Calculated properties

At the transition-state theory on ωB97M-V//r2SCAN+rVV10 level, the reaction OH* + Si(OH)(OtBu)3 → C12H27O4Si* + H2O (Si(OH)(OtBu)3 = tris(tert-butoxy)(hydroxy)silane) on methylated a-SiO2 (SiOCH model) with 2.8 Si-CH3 and 1.4 OH per nm² (1.45 nm² supercell, gas pressure 10 Pa) (remark: r2SCAN+rVV10 missed its lab check on sticking probabilities; one patch of a glass that a learned potential made; the slab may have a lower form; with estimated vibrations) shows a log10 of the net rate per site in s⁻¹ at 150 °C, for this reaction in the absence of competing ones of -8.5, a log10 of the net rate per site in s⁻¹ at 250 °C, for this reaction in the absence of competing ones of -7.7, a log10 of the net rate per site in s⁻¹ at 350 °C, for this reaction in the absence of competing ones of -7.1 and a log10 of the net rate per site in s⁻¹ at 450 °C, for this reaction in the absence of competing ones of -6.7. According to transition-state theory on optB88-vdW//r2SCAN+rVV10, the reaction N-H* + MoO2Cl2 → N-MoO2Cl* + HCl at a full inhibitor layer of 1,2-ethanedithiol (bound by ethanedithiol + NH2* → C2H5S2* + NH3; 3.4 per nm²) on amorphous Si3N4 with surface densities of 4.3 NH2 and 4.3 NH per nm² (1.16 nm² supercell, gas pressure 10 Pa) (remark: not checked against measurements; its edge-sharing tetrahedra may be unusually reactive; one patch of a glass that a learned potential made; the reference layer relaxed to a lower form; the slab has a lower form; with estimated vibrations) has a log10 of the net rate per site in s⁻¹ at 250 °C, for this reaction in the absence of competing ones of -7.0, a log10 of the net rate per site in s⁻¹ at 400 °C, for this reaction in the absence of competing ones of -5.6 and a log10 of the net rate per site in s⁻¹ at 550 °C, for this reaction in the absence of competing ones of -4.7.